single As vacancy near where HfO$_2$ meets the In-terminated (001) face of InAs, 1.9 Å into the InAs from interface 1, the upper cation-terminated (001) face of InAs against HfO2, at a site bonded to 4 In
functional: HSE06
remark: one site in one model; one charge is only metastable; not converged with the cell's size; this method missed its lab check
E(+1/0) − E$_V$, with E$_V$ of InAs: 0.80 eV
E$_{CBM}$(InAs) − ε(+1/0): -0.56 eV
(+1/0) charge transition level above the a-HfO$_2$ VBM: 3.28 eV
separation between the amorphous HfO$_2$ conduction-band edge and the +1/0 trap level, E$_C$ − E$_t$: 2.27 eV